Q: What does r²SCAN+D3(BJ) give for V<sub>Zn</sub>[0] (site 5 of 5) in rhombohedral Hg<sub>2</sub>Zn<sub>5</sub>S<sub>6</sub>Te (R3m) (42-site supercell, all Δμ = 0 relative to the elemental phases) (remark: doubtful: it includes the strain energy of another functional's geometry)?
A: The formation energy E<sub>f</sub> is 2.03 eV.

Q: What does r2SCAN give for the (101) surface of Sc3Cu2 (P4/mmm) (12.6 Å film)?
A: The average nearest-neighbor distance ⟨d<sub>NN</sub>⟩ is 2.765 Å, the vertical distance between the film's topmost and bottommost nuclei is 11.73 Å and the smallest interatomic separation is 2.618 Å.

Q: What does r2SCAN give for Re<sub>Mo</sub> in cubic TaMoFe<sub>4</sub> (F-43m) (1 out of 4)?
A: The ΔE<sub>sub</sub> is -0.21 eV.

Q: What does HSE06 give for the orthorhombic RuRhPtAl<sub>3</sub> (010) surface (Amm2) (film thickness 8.3 Å) (remark: doubtful: it includes the strain energy of another functional's geometry)?
A: The surface energy per unit area is 2.23 J m⁻².